Computed values

When a Ga atom (bonded to 5 O; 2.29 Å from the defect) at an O vacancy (charge 0; the missing O was bonded to 2 In and 2 Ga; nearest metals In at 1.8 Å, Ga at 1.8 Å, In at 2.1 Å, Ga at 2.3 Å and Ga at 3.7 Å) in amorphous In-Ga mixed oxide with a molar In-to-Ga ratio of 2:1 is calculated with HSE06 on r²SCAN geometries (remark: such values missed their lab check; a learned potential made the glass), the ⁷¹Ga QCC (C_Q) is 17.2 MHz. When a phosphorus atom occupying a selenium lattice site (P_Se) in ordered Mg₀.₅Zn₀.₅Se (P-4m2) (ordered alloy) is calculated with G₀W₀@r²SCAN + r²SCAN+rVV10 relaxation energies (remark: a charge may not be stable; the host's gap may be too narrow; not converged with the cell's size; not checked against measurements), the transition level ε(+2/0) measured from the VBM is 0.34 eV. We ran r²SCAN+rVV10 on Ta at the coincidence interface between Cu(111) and bilayer graphene (1 solute per 0.66 nm², 12:13 surface-cell coincidence, twist 16.1°, graphene strain -1.5% and -1.5%) (remark: not checked against measurements; an idealized interface, with no sites tried inside the graphene) and found that its solute free-surface segregation energy, Cu fracture surface vs bulk Cu substitutional site (negative if favourable) is -0.02 eV. We ran HSE06 on Y on Al's site next to a vacancy of N in wurtzite AlN (P63mc) (charge -2, spin 1/2, about Cs symmetry, nucleus: Y with 4 N at 2.22 to 2.90 Å, part of the defect and with the most spin) (remark: hardly checked against measurements for such a metal; the orbital term is left out, and may be large; the isotropic part lacks core polarization) and found that its ⁸⁹Y isotropic hyperfine coupling constant is -21.1 MHz and its anisotropic ⁸⁹Y hyperfine parameter b (A∥ = a + 2b) is -12.5 MHz. When an oxygen atom occupying an antimony lattice site (O_Sb) in gallium antimonide (GaSb) (charge +1, C3v symmetry, local vibrational mode: the 3rd highest of 3, in a phonon gap) is calculated with RPBE at r²SCAN's lattice (remark: its lab check passed, but had no case like this), the harmonic frequency calculated in the 64-atom host supercell with one k-point is 172 cm⁻¹. When a Mo atom (in ClMoO2; bonded to 2 O and Cl, and to O of the surface) of reacted MoO2Cl2 (split into ClMoO2 (on O and Ti) and Cl (on Ti)) on bare (110)-oriented surface of rutile-structured TiO₂ (at a coverage of 0.87/nm²) is calculated with r²SCAN ΔSCF on r²SCAN+rVV10 geometries (remark: not checked against measurements; other products may be lower; less sure, as electrons probably drifted into a level that the hole pulls down; less sure for a transition metal in a compound), the Mo 3d5/2 core-electron binding energy shift (ΔCEBE) from Mo attached to 2 O and 2 Cl in an isolated MoO₂Cl₂ molecule is -1.18 eV and the screening part of the molybdenum 3d5/2 core-level shift measured from Mo with 2 O and 2 Cl bonded neighbours in MoO₂Cl₂ vapour is -1.66 eV. We ran r²SCAN on an O atom (bonded to 2 In and 1 Ga; 3.26 Å from the defect) at interstitial H (charge -1; as a hydroxyl; nearest metals Ga at 2.4 Å, Zn at 2.4 Å, Ga at 2.5 Å, Ga at 2.5 Å and In at 2.8 Å) in amorphous In-Ga-Zn oxide (In:Ga:Zn = 1:4:1) (remark: such values missed their lab check; a learned potential made the glass; metals trap two of the electrons, and in HSE06 such forms are almost never as stable as charge +1) and found that its ¹⁷O quadrupole coupling C_Q (eQV_zz/h) is 4.75 MHz and its quadrupolar asymmetry parameter η_Q is 0.54. When a C atom (in C3H9OSi; bonded to 3 H and C) of the adsorbed product of the step O-H* + SiHMe(OEt)2 → O-SiHMe(OEt)* + EtOH on SiO₂ (amorphous, 4.1 surface OH per nm²) (at a coverage of 0.69/nm²) is calculated with r²SCAN+rVV10 (remark: one small patch, and a learned potential made the glass; the surface is metastable, as it has a lower form; the product may have lower forms), the r(C-H) is 1.09 Å, the internuclear distance of the carbon-carbon bond is 1.51 Å and the Δz above the uppermost heavy atom of the adsorbate-free surface is -0.3 Å. When the gas-phase dissociative ionization e⁻ + AsCl2(hmds) → AsCl(hmds) + Cl⁺ + 2 e⁻ (hmds: bis(trimethylsilyl)amido) is calculated with r²SCAN-D4//ωB97X-D3(BJ) (remark: not checked against measurements), the thermochemical threshold at 0 K is 16.24 eV. When the reaction of RuOF₃I with HI to form RuOF₂I₂ and HF in the gas phase is calculated with PW6B95-D3(BJ)//ωB97X-D3(BJ) (remark: the same calculation in ωB97M-V missed its lab check on activation energies), the ΔH‡ (298 K, singlet path, vs. separated reactants) is 26.9 kJ mol⁻¹. We ran binary-encounter-Bethe (BEB) theory on G0W0 levels//ωB97X-D3(BJ) on gaseous NbF5(OMe2) (name: (dimethyl ether)pentafluoroniobium) (remark: not checked against measurements) and found that its ionization rate constant K_iz for Maxwellian electrons at T_e = 2 eV is 7.1e-17 m³/s, its ionization rate constant K_iz for Maxwellian electrons at T_e = 3 eV is 1e-15 m³/s, its ionization rate constant K_iz for Maxwellian electrons at T_e = 5 eV is 1.1e-14 m³/s and its ionization rate constant K_iz for Maxwellian electrons at T_e = 10 eV is 8e-14 m³/s. When the tantalum–indium complex (Ta_Hf–In_Hf) in m-hafnia (charge +1, spin 1/2, about C1 symmetry, nucleus: O with 3 Hf at 2.04 to 2.19 Å, 2.7 Å from the atom with the most spin) is calculated with HSE06, the ¹⁷O Fermi contact term is -11.5 MHz, the ¹⁷O anisotropic HFCC A_aniso (A∥ = A_iso + 2A_aniso) is -10.7 MHz, the local spin population from Voronoi analysis is 0.061 electrons, the N_s↑ − N_s↓ in the atom's PAW sphere is 0.002 electrons and the p-projected spin magnetization within the atom's PAW sphere is 0.056 electrons. When a Xe atom (no bond to the surface) of reacted XeF2 (split into Xe (with no bond to the surface) and 2 × F (on Ge)) on germanium (100) surface (2×1) whose dimers each carry one hydrogen atom and one OH group, with all the groups on the same side of the row (at a coverage of 0.78/nm²) is calculated with PBEsol ΔSCF on r²SCAN+rVV10 geometries (remark: its lab check passed, but had no case like this; other products may be lower), the Xe 3d5/2 core ionization energy (relative to the vacuum level of the surface with no adsorbate, calibrated using one experimental peak) is 675.04 eV. We ran HSE06 on interstitial H next to interstitial H in θ-Al2O3 (C2/m) (charge +1, spin 1/2, about C1 symmetry, nucleus: O with 3 Al at 1.77 to 1.87 Å, 2.19 Å from the atom with the most spin) (remark: this charge is never the stable one) and found that its principal component of A(¹⁷O) with the smallest absolute value is -32.6 MHz, its intermediate-magnitude principal value of the ¹⁷O hyperfine tensor is -32.7 MHz, its largest-magnitude principal value of the ¹⁷O hyperfine tensor is -56.3 MHz and its core spin-polarisation contribution to A_iso(¹⁷O) is 5.64 MHz. When the gas-phase dissociative electron attachment e⁻ + TeH(NEt2) → TeH + NEt2⁻ is calculated with PBE0-D3(BJ)//ωB97X-D3(BJ) (remark: not checked against measurements), the thermochemical threshold at 0 K is 0.98 eV. We ran optB88-vdW//rev-vdW-DF2 on the surface reaction SiH₃N(CH₃)₂(a) → N(CH₃)₂(a) + SiH₃(a) on Si-terminated CoSi₂(111) with Cl preadsorbed at 9.0 atoms nm⁻² (1.12 nm² of surface per periodic cell) (remark: the same calculation in rev-vdW-DF2 missed its lab check on clean surfaces' barriers; the surface itself rearranges; the layer rearranges into a higher form than its reference, and a lower one may exist; may include a further rebuilding of the surface; a lower path may have been missed; no saddle, and the path may rise further) and found that its top of the proposed energy profile, referenced to the adsorbed reactant is 2.50 eV and its E_max(proposed path) − E(gas-phase reactant) is 1.96 eV. We ran r²SCAN ΔSCF on r²SCAN+rVV10 geometries on a C atom (in C2H5Zn; bonded to 3 H and C) of the adsorbed product of the step ZnEt2 → ZnEt* + Et* on bare InAs(110) (coverage 0.64 per nm²) (remark: not checked against measurements; the product may have lower forms) and found that its carbon 1s binding-energy shift relative to gas-phase Zn(C2H5)2 C bonded to 3 H and C is -0.78 eV, its initial-state part of the C 1s shift (relative to C bonded to 3 H and C in gaseous ZnEt2) is 0.65 eV and its ΔBE_fs of C 1s referenced to C bonded to 3 H and C in gaseous ZnEt2 is -1.43 eV. When vanadium (V, which isn't a vacancy) on Si's site next to interstitial C in 4H-SiC (P63mc) (4H polytype, charge +2, spin 1/2, on the quasi-cubic site of Si, about Cs symmetry, nucleus: Si with 4 C at 1.87 to 1.90 Å, 4.09 Å from the atom with the most spin, mean of 2 alike) is calculated with HSE06 (remark: the isotropic part lacks core polarization), the ²⁹Si HFC A_xx (principal value of smallest magnitude) is -8.61 MHz, the median-magnitude eigenvalue of A(²⁹Si) is -8.80 MHz and the ²⁹Si principal hyperfine coupling constant of largest magnitude is -15.4 MHz. When single-layer HfSe₂ stacked on polar single-layer Al₂Se₃ with the α-In₂Se₃ structure (cells: 1×1 on 1×1, strained to fit: polar layer, polar-layer dipole: away from HfSe₂, contact side: sixfold (CN = 6)) is calculated with r²SCAN+rVV10 (remark: not checked against measurements), the energy per unit area required to separate the layers is 16.72 meV/Å^2, the van der Waals gap (distance between facing atomic planes) is 3.210 Å, the electrostatic potential jump across the slab, top minus bottom vacuum is -1.985 V and the transferred electron density Δn from the polar layer to HfSe₂ is 0.78 ×10¹² cm⁻². When a platinum atom occupying a magnesium lattice site (Pt_Mg) in magnesium oxide (MgO) (charge -1, spin 1/2, about D4h symmetry, nucleus: Mg with 6 O at 1.99 to 2.12 Å, 4.23 Å from the atom with the most spin, mean of 4 alike) is calculated with HSE06 (remark: the isotropic part lacks core polarization), the smallest-magnitude principal value of the ²⁵Mg hyperfine tensor is -3.92 MHz, the ²⁵Mg A-tensor eigenvalue ranked second by absolute value is -3.92 MHz and the ²⁵Mg principal hyperfine coupling constant of largest magnitude is -5.00 MHz. When a single W adatom on Mg-substituted Ru(0001) (Mg in 1/4 of the top layer) is calculated with transition-state theory on r²SCAN+rVV10 with PBEsol's prefactor (remark: not checked against measurements; the slab's magnetism may be an artefact; the added element's arrangement is assumed), the jump rate per path along the easiest diffusion direction at 25 °C is 4.7e-32 s⁻¹, the jump rate per path along the easiest diffusion direction at 100 °C is 3e-23 s⁻¹, the jump rate per path along the easiest diffusion direction at 250 °C is 3.4e-13 s⁻¹ and the jump rate per path along the easiest diffusion direction at 400 °C is 1.3e-07 s⁻¹. When a Zn atom (bonded to 4 O; 3.84 Å from the defect) at an O vacancy with one H 3.7 Å away (charge -1; as H on metal; the missing O was bonded to 4 Zn; the metals nearest to the vacant site are Zn at 1.3 Å, Zn at 1.7 Å, Zn at 1.7 Å, Zn at 2.8 Å and In at 3.3 Å) in amorphous In-Zn mixed oxide with a molar In-to-Zn ratio of 1:3 is calculated with r²SCAN (remark: not checked against measurements; a learned potential made the glass; it may ionize in a larger cell; metals trap two of the electrons, and in HSE06 such forms are almost never as stable as charge +1; includes a lasting rearrangement of the glass; without the cell's charged background, about 0.2 eV higher per unit of positive charge; with the core hole its sign may differ), the Zn 1s BE shift (initial state only) vs. mean Zn BE of the defect-free film is 0.01 eV and the Zn 1s binding energy shift in the initial-state approximation, relative to the same atom without the defect is -0.15 eV. We ran r²SCAN+rVV10 on rescaled r²SCAN geometries on Clᵢ migration in AlTa₂C (P6₃/mmc) (remark: not checked against measurements) and found that its migration energy E_m within the (001) plane excluding ZPE is 2.43 eV and its migration energy E_m within the (001) plane including r2SCAN ZPE is 2.41 eV. We ran ωB97M-V/SMD//B3LYP-D4 on the aqueous-phase hydrolysis of the Ga-As linkage by water in the Ga(OH)₂(H₂O)-AsH₂ cluster representing GaAs (+3 explicit H2O, pure H2O, hydrolysis) (remark: this method missed its lab check; in ωB97M-V/SMD it lies below a neighboring minimum, so is no barrier from that side; includes the metal's uptake of water; the metal may hold too few waters) and found that its Gibbs free energy of TS2 (Ga–As bond cleavage) relative to the separated reactants at 25 °C is 23.6 kJ mol⁻¹. When V_O plus 2 N replacing 2 neighboring O, near the a-HfO₂/a-SiO₂ heterointerface (within non-crystalline HfO₂, 1.2 Å from interface no. 1) is calculated with HSE06 (remark: one site in one model; shallow levels aren't counted; involves a charge at which two N have bonded as N2 or its anion; the defect moves or rebonds away from this site; a nearby site is lower; a lower state of another sort isn't counted), the stable charge state at the a-HfO₂ VBM is 6 e and the charge state of lowest formation energy at the conduction band minimum of amorphous HfO₂ is -2 e. When the gallium–carbon complex (Ga_Zr–C_O) in monoclinic zirconium dioxide (charge 0, spin 1/2, on the O site with 3 Zr at a mean 2.09 Å, about C1 symmetry, nucleus: Zr with 7 O at 2.05 to 2.30 Å and 1 C at 2.76 Å, 2.76 Å from the atom with the most spin) is calculated with PBEsol on HSE06 geometries (remark: this charge is never the stable one; the isotropic part is numerically unsure by about 3 MHz; the isotropic part lacks core polarization), the ⁹¹Zr isotropic hyperfine coupling constant is 10.2 MHz. We ran ωB97M-V/SMD//B3LYP-D4 on the second intermediate in the aqueous cleavage of the Si-Si bond of SiF3-SiH2OH (a cluster model of silicon) by water (3 further explicit waters, in pure water, associative path; at this point: with the bond broken and a new group on the center) and found that its net atomic charge of the silicon centre from intrinsic atomic orbitals is 2.12 e, its IAO partial charge of the leaving silicon atom is 0.15 e and its Si–O Wiberg index for the newly created bond is 0.87. We ran PBEsol on the band of the C-C stretch of CH bonded to two C and Mo (mixed with the bend of CH bonded to two C and Mo; the highest in wavenumber of 3 such; one mode per cell) at the reacting site after the step C5H5* → C5H4* + H* (earlier: Cp is adsorbed alone) on adsorbate-free Mo(110) (cell covering 1.1 square nanometres) (remark: such values missed their lab check in r2SCAN+rVV10; the product may have lower forms) and found that its harm. freq. is 1322 cm⁻¹. When the aqueous cleavage of the Si-As bond of SiH2(OH)-AsH2 (a cluster model of arsenic-doped silicon) by HF2⁻ with NH4⁺ (3 further explicit waters, etchant at 1 mol/L, its parts already together, associative path) is calculated with LC-ωPBE-D3(BJ)/SMD//B3LYP-D4 (remark: this method missed its lab check; in ωB97M-V/SMD it lies below a neighboring minimum, so is no barrier from that side), the ΔG(TS2, Si–As cleavage + H transfer) vs. separated reactants at 25 °C is 41.7 kJ mol⁻¹. We ran r²SCAN+rVV10 on the reaction Si-H* + Si3H8 → Si-SiH2(SiH3)* + SiH4 (ligand exchange on a hydrogen-ended surface) on Si(100)-2×1 slab with the dangling bond of every dimer atom saturated by one H (calculated in a cell of 1.18 square nanometers) (remark: its k-points omit Γ, so the gap may be too wide) and found that its position of the slab's highest filled level on the vacuum scale prior to the reaction step is -5.25 eV, its slab LUMO energy relative to vacuum before the reaction step is -3.56 eV and its position of the slab's highest filled level on the vacuum scale following the reaction and release of any volatile product is -5.24 eV. We ran transition-state theory on RPBE on a single Re adatom on Al(111) (remark: the same calculation in r2SCAN+rVV10 missed its lab check on barriers; the adatom is metastable, as it's lower once it enters or rearranges the surface; functionals disagree on its spin; the prefactor is assumed, and may be tenfold off) and found that its jump rate per path along the easiest diffusion direction at 25 °C is 2.9e+08 s⁻¹, its jump rate per path along the easiest diffusion direction at 100 °C is 2.7e+09 s⁻¹, its jump rate per path along the easiest diffusion direction at 250 °C is 3.7e+10 s⁻¹ and its jump rate per path along the easiest diffusion direction at 400 °C is 1.7e+11 s⁻¹. When the reaction MoH2Cp2* → MoHCp2* + H* on Si-terminated tetragonal MoSi2(112) precovered with 6.1 Cl per nm² (1.65 nm² of surface per periodic cell) is calculated with r²SCAN+rVV10//rev-vdW-DF2 (remark: the same calculation in rev-vdW-DF2 missed its lab check on clean surfaces' barriers; the surface itself rearranges; includes a transfer of charge that depends on the cell, and is probably overstated; the layer rearranges into a higher form than its reference, and a lower one may exist; the search may have missed a lower arrangement of the layer; may include a further rebuilding of the surface; getting through the layer probably has a higher barrier), the E_TS − E_IS, with the adsorbed reactant as initial state is 0.41 eV.